First-principles data

compound  symmetry  system  experimental value  method  remark  result
NiIn$_{2}$(010)  Fddd  4.7 Å film  -  PBEsol  -  surface energy 0.97 J/m2
ScWN$_{3}$(010)  P2$_{1}$/m  6.9 Å film  -  HSE06  -  mean distance to the nearest neighbour 1.866 Å; distance between the film's outermost nuclei 5.461 Å; shortest distance between two atoms 1.726 Å
NbV$_{2}$W$_{3}$Mo$_{6}$(010)  Cmmm  4.7 Å film  -  MS-PBEl  -  work function 3.83 eV
MgMnAu$_{2}$(110)  P4/mmm  11.3 Å film  -  PBEsol  -  mean distance to the nearest neighbour 2.721 Å; distance between the film's outermost nuclei 9.227 Å; shortest distance between two atoms 2.657 Å
Nb2WVS8  Pmm2  -  -  rVV10  doubtful  net moment 0.15 μB/atom
SrMgZn  P-6m2  -  -  PBEsol  -  elastic Debye temperature 207.9 K
inverse spinel CuGa$_{2}$O$_{4}$  Imma  Si dopant on a Ga site (Si$_{\mathrm{Ga}}$) (4-fold site), 1 in 8  -  LDA+U  -  net spin moment of the cell 3.041 μB; largest spin moment on one atom 0.640 μB
1T-TaS$_{2}$  P$\bar{3}$m1  -  a = 3.36, c = 5.9 Å (1T, 298 K, powder X-ray diffraction)  r2SCAN+D3(BJ)  -  lattice constant a 3.362 Å; lattice constant c 5.919 Å
PdAu3In  Cmcm  (110) surface, 8.0 Å film  -  PBEsol  -  surface energy 1.34 J/m2
Ba$_{2}$Ag$_{5}$BiS$_{6}$  C2/m  -  -  r2SCAN  -  energy of formation -0.89 eV/atom
BaCuO4  P-1  -  -  AM05  doubtful: it includes the strain energy of another functional's geometry  energy of formation -1.12 eV/atom
NiAs-type NbS(11$\bar{2}$0)  -  9.8 Å film  -  PBEsol  -  surface energy 1.36 J/m2
B$_{4}$AlSb$_{3}$As$_{2}$  Imm2  -  -  PBEsol  -  density of states within about 0.4 eV of the Fermi level 0.118 states/eV per atom
CmAs  Fm$\bar{3}$m  -  -  HSE06  -  calculated band gap 0.00 eV
TaSn2S4Se2  C2/m  sheet, 1 layer  -  r2SCAN+D3(BJ)  -  mean distance to the nearest neighbour 2.538 Å; height between the outermost atoms 3.162 Å; lattice constant a 3.593 Å; lattice constant b 19.66 Å
ZrRuNiIn  F$\bar{4}$3m  Sc dopant on a Zr site (Sc$_{\mathrm{Zr}}$), 1 in 8  -  r2SCAN  -  substitution energy -0.12 eV